DFT results

With PBE, we obtain for TiTaNbC3 (space group I4mm, No. 107) an electronic DOS in a window of about ±0.2 eV centered on the Fermi energy of 0.323 states/eV per atom.

With PBEsol, we obtain for the (100) surface of AgNiIn (space group I4mm) (6.3 Å film) an electronic DOS in a window of about ±0.2 eV centered on the Fermi energy of 0.591 states/eV per atom.

Calculations on a (11-20) slab of Li2CdSnGe2 (space group R3m, No. 160) (6.7 Å film) with PBEsol yield an electronic DOS in a window of about ±0.2 eV centered on the Fermi energy of 0.411 states/eV per atom.

With PBE+D3(BJ), we obtain for the (111) surface of AuGa2 (space group Fm-3m) (3.6 Å film) (remark: doubtful) an electronic DOS in a window of about ±0.2 eV centered on the Fermi energy of 0.350 states/eV per atom.